Calculated properties

OFR2 run on WMo2Pt (No. 40) (remark: doubtful: it includes the strain energy of another functional's geometry) finished: ΔHf = -0.07 eV/atom
TM run on LaFeGa5 (No. 123) (remark: not the ground state; doubtful) finished: DOS near EF (about ±0.2 eV) = 0.489 states/eV per atom
rMS-RPBEl run on MgAl4 (I4/m) finished: DOS near EF (about ±0.2 eV) = 0.413 states/eV per atom
BLYP run on NbW (Cmmm) finished: DOS near EF (about ±0.2 eV) = 0.652 states/eV per atom, average Fermi velocity = 7.344 10⁵ m/s